Compound & Space group & Case & Theory & Remark & Result & expt. \\
\hline
Hg2CdSe3 & Cc & start: HSE06 & G0W0@HSE06 & - & lowest direct QP gap from one-shot GW starting from HSE06 0.47 eV; minimum direct gap minus fundamental gap (G0W0 on HSE06) 0.00 eV & - \\
BaAu2SnS4 & C2221 & (010) surface & r2SCAN meta-GGA & - & surface energy per unit area 0.3 J/m2 & - \\
OsZn16Sn15Sb16P16 & P1 & - & r²SCAN+rVV10 & - & shear modulus 34 GPa; Young's modulus E 86 GPa & - \\
BeGeN₂ & #33 & - & a search for surface states (r²SCAN) & may differ on a face or cut of like energy & calculated extension of empty surface states into the gap from the conduction band edge 0.89 eV; calculated extent of occupied surface states into the band gap 0.15 eV; calculated portion of the bandgap spanned by surface states 1.05 eV & - \\
Tl₆WO₁₂ & #148 & - & HSE06 hybrid DFT & - & calculated VBM–CBM gap 1.4 eV & - \\
β-tin Ge & I41/amd & (321) surface & r2SCAN meta-GGA & - & vacuum work function 4.6 eV & Ge (diamond, Fd-3m): work function = 5 eV \\
(001)-oriented Ta₃Cu₂ surface & #139 & - & RPBE & - & RPBE ΔE_ads(*H) -0.44 eV & - \\
Hf₁₁N₁₂ & #2 & Pᵢ & r2SCAN meta-GGA & - & E_b of one added P atom -3.62 eV; volume change on inserting one P atom 10.7 Å^3; total magnetic moment of the cell with one extra P atom relative to the pristine cell 0.00 Bohr magnetons & - \\
Pd₁₃Ge₂ & #2 & - & r2SCAN meta-GGA & - & volume 15 Å^3/atom & - \\
Sr₂CuAl₇ & #115 & - & r2SCAN meta-GGA & - & calculated VBM–CBM gap 0.0 eV & - \\
Bi₇InGe₆O₂₄ & #146 & - & HSE06 with spin-orbit coupling & - & E_g,dir − E_g (HSE06+SOC) 0.17 eV; E_g(HSE06) − E_g(HSE06+SOC) 0.21 eV & - \\
Sr₃Pd₃In & #63 & - & r2SCAN meta-GGA & - & volume 26 Å^3/atom & - \\